{"formula": "YBiO4(111) surface", "sg": "#13", "case": "on: anion", "xc": "r²SCAN", "E_ads(H) on an anion [eV]": -2.40}
{"formula": "Na23Nb8O32(010) surface", "sg": "#8", "case": "on: anion", "xc": "r²SCAN", "E_ads(H) on an anion [eV]": -2.78}
{"formula": "TaVSiO7(100) surface", "sg": "#198", "case": "on: anion", "xc": "r²SCAN", "E_ads(H) on an anion [eV]": -2.18}
{"formula": "V2O5(001) surface", "sg": "#85", "case": "on: anion", "xc": "r2SCAN+U", "E_ads(H) on an anion [eV]": -0.60}
{"formula": "Ba3CrO5(101) surface", "sg": "#140", "case": "on: anion", "xc": "r2SCAN+U", "E_ads(H) on an anion [eV]": -0.99}
{"formula": "La19Ni11O40", "sg": "P1", "case": "(110) surface, on: anion", "xc": "r2SCAN+U", "E_ads(H) on an anion [eV]": -1.55}
{"formula": "Cs4Fe5Ge4Si3O24(100) surface", "sg": "#2", "case": "on: anion", "xc": "r2SCAN+U", "E_ads(H) on an anion [eV]": -2.64}
{"formula": "MgFe2O4", "sg": "Imma", "case": "(110) surface, on: anion", "xc": "r²SCAN", "E_ads(H) on an anion [eV]": -1.74}
{"formula": "MgFe5O9(100) surface", "sg": "#14", "case": "on: anion, u: Fe 4", "xc": "r2SCAN+U with 4 eV on Fe", "E_ads(H) on an anion [eV]": -2.64}
{"formula": "Sr13La2Cu2Pd2Ti6O35(010) surface", "sg": "#8", "case": "on: anion", "xc": "r²SCAN", "E_ads(H) on an anion [eV]": -1.55}
{"formula": "SrLa15Ni8O32(11-1) surface", "sg": "#1", "case": "on: anion", "xc": "r2SCAN+U", "E_ads(H) on an anion [eV]": -2.23}
{"formula": "Ca8PbSn3O16", "sg": "P2/m", "case": "(011) surface, on: anion", "xc": "r²SCAN", "E_ads(H) on an anion [eV]": -0.91}
{"formula": "PbHfO4(010) surface", "sg": "#13", "case": "on: anion", "xc": "r²SCAN", "E_ads(H) on an anion [eV]": -1.70}
{"formula": "MgMnO3(0001) surface", "sg": "#148", "case": "on: anion", "xc": "r2SCAN+U", "E_ads(H) on an anion [eV]": -0.74}
{"formula": "Ba2Sr6AlV3O16(001) surface", "sg": "#2", "case": "on: anion", "xc": "r2SCAN+U", "E_ads(H) on an anion [eV]": -0.99}
{"formula": "Li23Nb8O32", "sg": "Cm", "case": "(010) surface, on: anion", "xc": "r²SCAN", "E_ads(H) on an anion [eV]": -2.73}
{"formula": "MoO3(110) surface", "sg": "#19", "case": "on: anion", "xc": "r²SCAN", "E_ads(H) on an anion [eV]": -0.57}
{"formula": "alpha-Sr2VO4(001) surface", "sg": "#139", "case": "on: anion", "xc": "r2SCAN+U", "E_ads(H) on an anion [eV]": -0.10}
{"formula": "PbCeGe2O8(001) surface", "sg": "#82", "case": "on: anion", "xc": "r²SCAN", "E_ads(H) on an anion [eV]": -1.99}
{"formula": "BiMg2ScMo6O24(001) surface", "sg": "#4", "case": "on: anion", "xc": "r²SCAN", "E_ads(H) on an anion [eV]": -2.15}
{"formula": "BiInSn2O8(001) surface", "sg": "#71", "case": "on: anion", "xc": "r²SCAN", "E_ads(H) on an anion [eV]": -2.53}
{"formula": "ceria (CeO2)", "sg": "#225", "case": "(111) facet", "xc": "r²SCAN", "E_ads(H) on an anion [eV]": -0.84}
{"formula": "TiTaVO7", "sg": "P213", "case": "(100) surface, on: anion", "xc": "r²SCAN", "E_ads(H) on an anion [eV]": -0.93}
{"formula": "Sr2Ca3V3O13(01-1) surface", "sg": "#2", "xc": "r2SCAN+U", "E_ads(H) on an anion [eV]": 0.14}